Compound, Space group, Case, Functional, Result
Cu2SiO4, "I41/amd, No. 141", -, r²SCAN+U, maximum magnetic moment on an individual atom 0.71 μ_B; saturation magnetisation μ_0M_s 0.00 T; energy gain of the FM state over the most stable alternative spin configuration -7 meV per magnetic atom
HgCd6Te7, "R3, No. 146", -, r²SCAN+rVV10, formation energy from the elements -0.46 eV per atom
K3BiO3, "I-43m, No. 217", -, G0W0 with spin-orbit coupling, theoretical band gap 4.91 eV
half-Heusler TiRhSn, -, -, r2SCAN, magnetic moment per atom 0.33 Bohr magnetons per atom
Ba2CaCrO6, "P21/m, No. 11", -, r²SCAN+U, mean atomic volume 16.9 Å^3/atom
thorium oxycarbonate(110) surface, "Pmma, No. 51", -, r²SCAN+rVV10, surface energy σ 0.72 J m-2
CaGe2O5, "Pbca, No. 61", -, r2SCAN, bulk modulus K 111 GPa
CsSn9Se18, "P-3m1, No. 164", -, r²SCAN+rVV10, formation energy from the elements -0.48 eV per atom
CsPd9Sb4, "I4/mcm, No. 140", NSP calculation, r2SCAN, bulk modulus K 114 GPa
Na3Ca12Bi4Se3Br9(100) surface, "Pm-3n, No. 223", -, r2SCAN, surface energy σ 0.34 J m-2
Li2PtAl2(01-13) surface, "P-3m1, No. 164", -, r2SCAN, surface energy σ 0.38 J m-2
LiSr7Cu16O24, Pmm2, -, r²SCAN+U, density ρ 5.33 g cm⁻³; energy relative to competing phases 43 meV/atom; DOS at the Fermi level 0.14 per eV per atom